First-principles data

We ran PBE0-D3(BJ)/SMD//B3LYP-D4 with no outer waters and a literature proton hydration energy on [Fe(OH)3(H2O)]⁻ = [Fe(OH)4]²⁻ + H⁺ (aqueous) (remark: the same calculation in ωB97M-V/SMD missed its lab check; the method's mean absolute error on like measurements is 4.1 log units) and found that its acid dissociation exponent at 25 °C is 18.6.
We ran LC-ωPBE-D3(BJ)/SMD//B3LYP-D4 with no outer waters and a literature proton hydration energy on the aqueous deprotonation with ligand loss [Cu(C6H5N3)(H2O)2]⁺ → [Cu(C6H4N3)(H2O)] + H2O + H⁺ (ligand, in any protonation state: benzotriazole) (remark: the same calculation in ωB97M-V/SMD missed its lab check; the method's mean absolute error on like measurements is 4.1 log units) and found that its acid dissociation exponent at 25 °C is 7.3.
We ran r2SCAN-D4/SMD//B3LYP-D4 with no outer waters and a literature proton hydration energy on [AsO2(OH)2]⁻ = [AsO3(OH)]²⁻ + H⁺ (aqueous) (remark: the same calculation in ωB97M-V/SMD missed its lab check; the method's mean absolute error on like measurements is 4.0 log units) and found that its acid dissociation exponent at 25 °C is 13.7.
We ran LC-ωPBE-D3(BJ)/SMD//B3LYP-D4 with no outer waters and a literature proton hydration energy on the acid dissociation [Nb(C4H4O6)(OH)3(H2O)] ⇌ [NbO(C4H4O6)(OH)2]⁻ + H2O + H⁺ in aqueous solution (ligand, in any protonation state: L-tartrate) (remark: the same calculation in ωB97M-V/SMD missed its lab check; the method's mean absolute error on like measurements is 4.1 log units) and found that its acid dissociation exponent at 25 °C is 1.1.
When the solution-phase ionization [WO2(C4H4O6)(OH)]⁻ + H2O ⇄ [WO2(C4H3O6)(OH)(H2O)]²⁻ + H⁺ (solvent: water) (ligand, in any protonation state: L-tartrate) is calculated with ωB97M-V/C-PCM//B3LYP-D4 with no outer waters and a literature proton hydration energy (remark: the same calculation in ωB97M-V/SMD missed its lab check), the acid dissociation exponent at 25 °C is 3.3.
We ran PBE0-D3(BJ)/SMD//B3LYP-D4 with no outer waters and a literature proton hydration energy on the loss of H⁺ from [Fe(C3H4N2)(H2O)5]²⁺ to form [Fe(C3H4N2)(OH)(H2O)4]⁺ in aqueous solution (ligand, in any protonation state: pyrazole) (remark: the same calculation in ωB97M-V/SMD missed its lab check; the method's mean absolute error on like measurements is 4.1 log units) and found that its acid dissociation exponent at 25 °C is 8.9.
When the loss of H⁺ from [Ru(NH3)4(H2O)2]²⁺ to form [Ru(NH3)4(OH)(H2O)]⁺ in aqueous solution is calculated with ωB97M-V/C-PCM//B3LYP-D4 with no outer waters and a literature proton hydration energy (remark: the same calculation in ωB97M-V/SMD missed its lab check), the acid dissociation exponent at 25 °C is 13.2.
We ran DLPNO-CCSD(T)/CBS//B3LYP-D4 plus ωB97M-V/SMD solvation with no outer waters and a literature proton hydration energy on the loss of H⁺ from [Ru(C3H4N2)(H2O)5]²⁺ to form [Ru(C3H4N2)(OH)(H2O)4]⁺ in aqueous solution (ligand, in any protonation state: pyrazole) (remark: the same calculation in ωB97M-V/SMD missed its lab check; the method's mean absolute error on like measurements is 4.4 log units) and found that its acid dissociation exponent at 25 °C is 9.9.
When the deprotonation of [Si(C6H6O7)(OH)2(H2O)] to [Si(C6H6O7)(OH)3]⁻ and H⁺ in aqueous solution (ligand, in any protonation state: citrate) is calculated with ωB97M-V/SMD//B3LYP-D4 with 12 explicit outer waters (remark: this method missed its lab check; the method's mean absolute error on like measurements is 1.6 log units), the acid dissociation exponent at 25 °C is 5.0 and the ΔrG⦵(25 °C) is 28.3 kJ/mol.
We ran LC-ωPBE-D3(BJ)/SMD//B3LYP-D4 with no outer waters and a literature proton hydration energy on the aqueous equilibrium [MoO2(C2O4)(OH)(H2O)]⁻ ⇌ [MoO3(C2O4)]²⁻ + H2O + H⁺ (ligand, in any protonation state: oxalate) (remark: the same calculation in ωB97M-V/SMD missed its lab check; the method's mean absolute error on like measurements is 4.1 log units) and found that its acid dissociation exponent at 25 °C is 5.3.
When the acid dissociation H3P2O7⁻ ⇌ H2P2O7²⁻ + H⁺ in aqueous solution (ligand, in any protonation state: pyrophosphate) is calculated with ωB97M-V/C-PCM//B3LYP-D4 with no outer waters and a literature proton hydration energy (remark: the same calculation in ωB97M-V/SMD missed its lab check), the acid dissociation exponent at 25 °C is 2.7.
When the aqueous equilibrium [Pb(H2PO4)(H2O)4]⁺ ⇌ [Pb(HPO4)(H2O)3] + H2O + H⁺ (ligand, in any protonation state: phosphate) is calculated with ωB97M-V/SMD//B3LYP-D4 with 12 explicit outer waters (remark: this method missed its lab check; the method's mean absolute error on like measurements is 1.6 log units), the acid dissociation exponent at 25 °C is 3.3 and the ΔrG⦵(25 °C) is 18.9 kJ/mol.
When the deprotonation of [Zr(C2H4NO2)(OH)3(H2O)] to [Zr(C2H4NO2)(OH)4]⁻ and H⁺ in aqueous solution (ligand, in any protonation state: glycinate) is calculated with DLPNO-CCSD(T)/CBS//B3LYP-D4 plus ωB97M-V/SMD solvation with no outer waters and a literature proton hydration energy (remark: the same calculation in ωB97M-V/SMD missed its lab check; the method's mean absolute error on like measurements is 4.4 log units), the acid dissociation exponent at 25 °C is 9.1.
We ran PBE0-D3(BJ)/SMD//B3LYP-D4 with 12 explicit outer waters on the loss of H⁺ from [Ru(NH2OH)(H2O)5]²⁺ to form [Ru(NH2OH)(OH)(H2O)4]⁺ in aqueous solution (ligand, in any protonation state: hydroxylamine) (remark: the same calculation in ωB97M-V/SMD missed its lab check; the method's mean absolute error on like measurements is 2.2 log units) and found that its acid dissociation exponent at 25 °C is 5.3.
We ran ωB97M-V/C-PCM//B3LYP-D4 with no outer waters and a literature proton hydration energy on the loss of H⁺ from [AlCl(H2O)5]²⁺ to form [AlCl(OH)(H2O)4]⁺ in aqueous solution (remark: the same calculation in ωB97M-V/SMD missed its lab check) and found that its acid dissociation exponent at 25 °C is -5.8.
We ran ωB97M-V/SMD//B3LYP-D4 with no outer waters and a literature proton hydration energy on the aqueous equilibrium [MoOCl(OH)3(H2O)]⁻ ⇌ [MoO2Cl(OH)2]²⁻ + H2O + H⁺ (remark: this method missed its lab check; the method's mean absolute error on like measurements is 4.1 log units) and found that its acid dissociation exponent at 25 °C is 12.7 and its ΔrG⦵(25 °C) is 72.3 kJ/mol.
When the deprotonation of [Cu(C6H6O7)(H2O)3] to [Cu(C6H5O7)(H2O)3]⁻ and H⁺ in aqueous solution (ligand, in any protonation state: citrate) is calculated with PBE0-D3(BJ)/SMD//B3LYP-D4 with no outer waters and a literature proton hydration energy (remark: the same calculation in ωB97M-V/SMD missed its lab check; the method's mean absolute error on like measurements is 4.1 log units), the acid dissociation exponent at 25 °C is 5.7.
When the loss of H⁺ from [Mn(C2H3N3)(H2O)5]²⁺ to form [Mn(C2H2N3)(H2O)5]⁺ in aqueous solution (ligand, in any protonation state: 1,2,4-triazole) is calculated with r2SCAN-D4/SMD//B3LYP-D4 with 12 explicit outer waters (remark: the same calculation in ωB97M-V/SMD missed its lab check; the method's mean absolute error on like measurements is 2.6 log units), the acid dissociation exponent at 25 °C is 7.0.
When the acid dissociation equilibrium C3H7NO2S ⇌ H⁺ + C3H6NO2S⁻ in aqueous solution (ligand, in any protonation state: L-cysteinate) is calculated with PBE0-D3(BJ)/SMD//B3LYP-D4 with no outer waters and a literature proton hydration energy (remark: the same calculation in ωB97M-V/SMD missed its lab check; the method's mean absolute error on like measurements is 3.8 log units), the acid dissociation exponent at 25 °C is 11.6.
We ran r2SCAN-D4/SMD//B3LYP-D4 with no outer waters and a literature proton hydration energy on the reaction [CoF2(H2O)4]⁺(aq) ⇌ [CoF2(OH)(H2O)3](aq) + H⁺(aq) (remark: the same calculation in ωB97M-V/SMD missed its lab check; the method's mean absolute error on like measurements is 4.0 log units; a closed shell was kept, though an open one is lower) and found that its acid dissociation exponent at 25 °C is 2.2.
We ran PBE0-D3(BJ)/SMD//B3LYP-D4 with 12 explicit outer waters on the loss of H⁺ from [Ru(C6H5O2)(H2O)4]²⁺ to form [Ru(C6H4O2)(H2O)4]⁺ in aqueous solution (ligand, in any protonation state: catecholate) (remark: the same calculation in ωB97M-V/SMD missed its lab check; the method's mean absolute error on like measurements is 2.2 log units) and found that its acid dissociation exponent at 25 °C is 0.7.
We ran PBE0-D3(BJ)/SMD//B3LYP-D4 with 12 explicit outer waters on the aqueous equilibrium [Ce(C2O4)(H2O)6]⁺ ⇌ [Ce(C2O4)(OH)(H2O)4] + H2O + H⁺ (ligand, in any protonation state: oxalate) (remark: the same calculation in ωB97M-V/SMD missed its lab check; the method's mean absolute error on like measurements is 2.2 log units) and found that its acid dissociation exponent at 25 °C is 5.6.
When the reaction [Ce(SO4)(H2O)7]⁺(aq) ⇌ [Ce(SO4)(OH)(H2O)6](aq) + H⁺(aq) (ligand, in any protonation state: sulfate) is calculated with PBE0-D3(BJ)/SMD//B3LYP-D4 with 12 explicit outer waters (remark: the same calculation in ωB97M-V/SMD missed its lab check; the method's mean absolute error on like measurements is 2.2 log units), the acid dissociation exponent at 25 °C is 9.3.
When the reaction [Ni(C2H4NO2)(H2O)4]⁺(aq) ⇌ [Ni(C2H4NO2)(OH)(H2O)3](aq) + H⁺(aq) (ligand, in any protonation state: glycinate) is calculated with PBE0-D3(BJ)/SMD//B3LYP-D4 with 12 explicit outer waters (remark: the same calculation in ωB97M-V/SMD missed its lab check; the method's mean absolute error on like measurements is 2.2 log units), the acid dissociation exponent at 25 °C is 8.0.